We ran r²SCAN+D3(BJ) on 3R-tungsten disulfide and found that its lowest zone-centre optic mode frequency (negative when imaginary) is 300.1 cm⁻¹. We ran PBEsol+D3(BJ) on tetragonal CaSn₂As (P4/mmm, no. 123) and found that its average DOS within approximately ±0.2 eV of the Fermi level is 0.497 states/eV per atom. When orthorhombic TaV₂W₂Mo (Amm2, no. 38) is calculated with HSE06, the theoretical electronic band gap is 0.00 eV. We ran PBEsol on NaRb2TlBr6 (R-3) and found that its average electron effective mass is 0.47 m0. When L12 Ni3Fe (Pm-3m) is calculated with LDA, the lowest zone-centre optic mode frequency (negative when imaginary) is 209.0 cm⁻¹. We ran MACE-MPA-0 (machine-learned potential) on tetragonal AgIn₃P₂Se₂ (P4̄m2, no. 115) and found that its lowest zone-centre optic mode frequency (negative when imaginary) is 29.73 cm⁻¹. We ran revPBE0 on chalcopyrite ZnGeSb₂ (-3% isotropic strain within the (001) plane) and found that its mean atomic volume is 28.0 Å³/atom. When tetragonal GaAl₂P₂Sb (I4̄m2, no. 119) (uniaxially strained by -2.4% along [001]) is calculated with r2SCAN, the mean strain normal to the load axis is 0.788 %. We ran BEEF-vdW on rhombohedral Ag₂In (R3m, no. 160) and found that its mean atomic volume is 20.9 Å³/atom. When InGaS2 (Ima2) is calculated with PET-MAD-S 1.6 (machine-learned potential), the B0 is 34 GPa. When NiAs-type titanium monosulfide (uniaxially strained by -3.6% along [11̄00]) is calculated with LDA, the average DOS within approximately ±0.2 eV of the Fermi level is 0.449 states/eV per atom, the average Fermi velocity is 2.908 10⁵ m/s, the E(ε) − E(0) is 10.90 meV per atom and the uniaxial stress (+ tensile, − compressive) is -7.327 GPa. We ran PBEsol on WTi2SiC4 (P3m1) and found that its average DOS within approximately ±0.2 eV of the Fermi level is 0.322 states/eV per atom, its G_Hill is 59.13 GPa, its Young's modulus (Voigt–Reuss–Hill average) is 161.5 GPa, its C11 is 297.7 GPa, its C12 is 151.8 GPa and its C13 is 151.2 GPa.